Computed values

HfZr2NiAu2Al3 (Amm2) was studied in r²SCAN, where its colour parameter L* equals 78, its a* equals 1, its CIE b* equals 2 and its C* value in CIELAB color space equals 3.